Calculated properties

[HSE06] Al1 Ga1 Sb2 in P-4m2, Zn interstitial defect (Zn(i)), ordered alloy (remark: a lower state may be missing; spin-orbit coupling matters here, and is left out; this method missed its lab check): charge-state transition level (+1/0) referenced to the VBM = 0.90 eV, charge-state transition level (+1/0) under the CBM = 0.19 eV
[RPBE ΔSCF on r2SCAN+rVV10 geometries] Ru(0001)-(2×2) with 0.25 ML of O in hcp sites, surface O atom (bonded to 3 Ru, and to Si of the adsorbate; 0.1 Å above the adsorbate-free surface's top heavy atom) beside intact adsorbed SiBr4, adsorption density 0.99 nm⁻² (remark: its lab check passed, but had no case like this; at best metastable, as a reacted form is lower): E_B(O 1s) (E_F = 0, calibrated to one experimental line) = 531.50 eV
[harmonic transition-state theory on optB88-vdW//rev-vdW-DF2] the reaction Ir(MeCp)* + O* → Ir(cyclo[C(CH2)CHCHCHCH])* + OH* on Ir(100) (remark: the same calculation in rev-vdW-DF2 missed its lab check on barriers): log10 of the site-normalized forward rate constant in s⁻¹ at unit coverages, 200 °C = 2.6, log10 of the site-normalized forward rate constant in s⁻¹ at unit coverages, 300 °C = 4.3, log10 of the site-normalized forward rate constant in s⁻¹ at unit coverages, 400 °C = 5.5
[HSE06] Si2CN4 (silicon carbodiimide nitride) in Aea2, Re replacing C (ReC): d_min(Re–N), q = -3 = 1.74 Å, off-centre displacement of the Re atom at charge -3 = 1.15 Å
[HSE06] O vacancy in amorphous Ga–Zn–O with a cation ratio Ga:Zn of 1:5, mean of 8 O sites, each with 1 Ga + 2 Zn nearest neighbours, E_F = CBM, against ½O2 (remark: a learned potential made the glass; not checked against measurements): E^f (q = +2) = 4.02 eV
[RPBE//rev-vdW-DF2] SiH3SiH2SiH2 adsorbed on Ru/Si-terminated CsCl-type RuSi(110) precovered with 14.4 Si per nm², 0.97 nm² cell (remark: the same calculation in rev-vdW-DF2 missed its lab check on clean surfaces; the surface itself rearranges): reaction energy of formation from gaseous SiH4 and gaseous H2 = 0.25 eV
[r2SCAN+rVV10] (0001) face of 4H-SiC with one hydrogen atom bonded to every surface silicon atom, etch step (*C)3SiH + H2O2(g) → (*C)2SiH(OH) + *C(OH) (H2O2 breaking the Si-C back bond), simulation cell of 0.98 nm² (remark: on the hexagonally stacked one of this polytype's two terraces): ΔZPE for reactant adsorption = 0.01 eV
[r2SCAN on HSE06 geometries] hexagonal lanthanum oxide, Zr–H complex (Zr(La)–H(i)), charge +1, spin 1/2, about C1 symmetry, nucleus: La with 7 O at 2.35 to 2.73 Å, 3.44 Å from the atom with the most spin (remark: this charge is never the stable one): atomic spin population (Voronoi partitioning) = 0.013 electrons
[r2SCAN with a full core hole] amorphous In-Zn mixed oxide with a molar In-to-Zn ratio of 2:1, O atom (neighbours Zn at 2.01 Å (which has 4 O), In at 2.03 Å (4 O), In at 2.17 Å (6 O), In at 2.23 Å (6 O); 3.92 Å from the defect) at an O vacancy (charge +2; the missing O was bonded to 3 In and 1 Zn; nearest metals In at 2.3 Å, Zn at 2.4 Å, In at 2.7 Å, In at 2.8 Å and In at 3.0 Å) (remark: such values missed their lab check; a learned potential made the glass; includes a lasting rearrangement of the glass): O K-edge absorption onset shift relative to the same atom without the defect = 0.20 eV, O K-edge absorption centroid shift relative to the same atom without the defect = 0.03 eV
[PBEsol ΔSCF on r2SCAN+rVV10 geometries] a-SiO2 with OH coverage of 4.1 nm⁻², C atom (in C12H28HfO4; bonded to H, O and 2 C; C-O 1.48 Å, C-C 1.51 Å) of reacted Hf(OiPr)4 (split into C9H21HfO3 (on O) and C3H7O (on Si)), adsorption density 0.34 nm⁻² (remark: its lab check passed, but had no case like this; one small patch, and a learned potential made the glass; the surface is metastable, as it has a lower form; other products may be lower): binding energy E_b of the carbon 1s level with respect to the vacuum level of the surface without adsorbates (calibrated to one measured line) = 292.11 eV
[r2SCAN] Mo2N (dimolybdenum nitride) in I4_1/amd, free-standing (100) slab, 0.85 nm thick,, 4-atomic-layer-thick film (remark: this method missed its lab check on elements' work functions): work function = 3.96 eV
[DD-PBE0 on HSE06 geometries] anatase titanium dioxide in I4_1/amd, N–N complex (NO–NO), charge +1, spin 1/2, about Cs symmetry, nucleus: Ti with 4 O at 1.88 to 1.93 Å and 2 N at 1.93 to 2.09 Å, 2.09 Å from the atom with the most spin (remark: hardly checked against measurements for such a metal; this charge is never the stable one; much of the isotropic part may be the PAW potential's error; the orbital term is left out, and may be large): isotropic hyperfine parameter a for ⁴⁷Ti = 3.97 MHz
[RPBE//rev-vdW-DF2] reaction Ti(CH3)2Cp2* → Ti(cyclo[CCHCHCHCH])(CH3)2(Cp)* + H* on N/Ti-terminated TiN(100) (remark: the reactant is unbound in this method, so this means little; the top lies below the separated reactants or products): activation energy (E_a) relative to the adsorbed reactant state = 1.57 eV
[collision-limit rate theory on r2SCAN-D4//ωB97X-D3(BJ)] gas-phase protonolysis Rh(Me-amd)(CO)2 + HBr → RhBr(CO)2 + HMe-amd, HMe-amd: N,N'-dimethylacetamidine, Me-amd: N,N'-dimethylacetamidinate (remark: the same calculation in ωB97M-V missed its lab check on rates; no saddle was found, and the real rate may be far lower; the pair may be trapped as a complex): log10 of an upper limit on the rate constant (cm³ molecule⁻¹ s⁻¹) at 100 °C in the high-pressure limit = -11.9, log10 of an upper limit on the rate constant (cm³ molecule⁻¹ s⁻¹) at 200 °C in the high-pressure limit = -10.7, log10 of an upper limit on the rate constant (cm³ molecule⁻¹ s⁻¹) at 300 °C in the high-pressure limit = -10.0, log10 of an upper limit on the rate constant (cm³ molecule⁻¹ s⁻¹) at 400 °C in the high-pressure limit = -9.7
[transition-state theory on rev-vdW-DF2//r2SCAN+rVV10] β-Si3N4(0001) surface with 6.0 NH2/nm² and 6.0 NH/nm², reaction N-SiH(NMe2)2* + N → N-SiH(NMe2)(NMeCH2)* + NH (hydrogen abstraction by a radical; following N-H* + SiH(NMe2)3 → N-SiH(NMe2)2* + HNMe2; the grafted Si is bonded to one NH of the surface), in-plane supercell area of 1.50 nm² (remark: not checked against measurements; the products lie above the transition state): base-10 log of the elementary-step rate constant, in s⁻¹, from the adsorbed initial state at 300 °C = 10.7, base-10 log of the elementary-step rate constant, in s⁻¹, from the adsorbed initial state at 400 °C = 11.1
[RPBE//rev-vdW-DF2] SiH3N(CH3)2 adsorbed on Co/Si-terminated CoSi(100) precovered with 2.6 acac per nm², 1.56 nm² cell, acac: acetylacetonate (remark: the same calculation in rev-vdW-DF2 missed its lab check on clean surfaces; it may split as it lands; an adsorbed state may be short-lived; the clean surface's cell may differ in width; it binds differently on the clean surface): coverage-induced change in adsorption energy from the clean surface (positive if weaker) = 0.99 eV
[r2SCAN] m-hafnium oxide, S–vacancy complex (SO–VO), on O bonded to 3 Hf at 2.08 Å on average and O bonded to 3 Hf at 2.08 Å on average, magnetization 1 μB per cell at charge +3 and 0 μB per cell at charge +2, not the lowest-energy form at charge +2 (remark: it has rearranged away from the named sites; one charge is never the lowest (negative U); the host also self-traps holes; from an extrapolated curve; such barriers missed their lab check, and real ones can be far lower): height of the crossing point above the initial-state minimum in the configuration coordinate diagram, hole capture at q = +2 = 0.06 eV, ΔE_b for h⁺ capture (Marcus), initial charge state +2 = 0.07 eV
[RPBE on r2SCAN geometries] La_Ir in a-Ir45Ta55, averaged over sites (remark: not checked against measurements; a learned potential made the glass; only 2 sites gave a value): site-substitution energy against elemental bulk La and Ir = 3.72 eV
[TASK] O vacancy near the interface of SiO2 on the polar faces of Al0.25Ga0.75N, 1.0 Å into amorphous SiO2 from interface 1 (metal-polar Al0.25Ga0.75N(0001)/SiO2), site bonded to 1 Al and 1 Si (remark: one site in one model; a metastable level in HSE06; the same calculation in HSE06 missed its lab check): thermodynamic charge-state transition energy (+1/0) from the valence band top of Al0.25Ga0.75N = 1.54 eV
[harmonic transition-state theory on RPBE//rev-vdW-DF2] SiI3(ads) → SiI2(ads) + I(ads) on NiSi(010) (Ni/Si termination, b < a < c) (remark: an adsorbate has partly split): 200 °C forward rate constant, log10(k/s⁻¹) = 10.8, 300 °C forward rate constant, log10(k/s⁻¹) = 11.0, 400 °C forward rate constant, log10(k/s⁻¹) = 11.2
[r2SCAN] w-aluminum nitride, N–N complex (N(i)–N(i)), charge +2, Cs symmetry, atom: one of the defect's two N, with 2 N and 1 Al as neighbours: largest eigenvalue of the on-site force-constant matrix (all other atoms held fixed) = 72.4 eV/Å², middle eigenvalue of the on-site force-constant matrix with all other atoms held fixed = 55.2 eV/Å², on-site force constant along the softest direction (all other atoms fixed) = 10.0 eV/Å²
[optB86b-vdW on r2SCAN geometries] NiSi2 in Fm-3m, dissolved Rh, rich limits set by the pure elements or spontaneous vacancies, ignoring other compounds (remark: not checked against measurements): Ni-rich equilibrium activation enthalpy of interstitial diffusion, with its most stable site as the zero of energy = 4.14 eV, Si-rich equilibrium activation enthalpy of interstitial diffusion, with its most stable site as the zero of energy = 4.30 eV
[PBEsol] TiSi2 (titanium disilicide) in Fddd, rhodium atoms randomly occupying titanium lattice sites, 9% of Ti sites, equivalent to 2.9 per 100 total lattice sites: density of states at the Fermi level = 0.35 states/(eV atom)
[r2SCAN molecular dynamics] initially bare Si(100), with buckled dimers (p(2×2)), then modified (added Cl: 8.5 per nm²), recoil ejection of SiCl2 from the surface, kick along the outward normal to the group SiCl2 as a whole, which has 2 Si-Si bonds to the surface and whose Si lies 3.57 Å below the highest atom, 1.18 nm² cell at 0 K, one trajectory after a recoil of 6.226 eV: potential energy gained by the system at time 401.81 fs = 4.59 eV, potential energy gained by the system at time 489.25 fs = 4.47 eV, potential energy gained by the system at time 572.72 fs = 4.54 eV